DFT results

HfZrBr4Cl4 [P2] by r2SCAN (remark: doubtful: it includes the strain energy of another functional's geometry) → energy of mixing ΔE$_{mix}$ (reference states: HfZrCl$_{8}$ and HfZrBr$_{8}$, both in space group P2) 0.155 meV/atom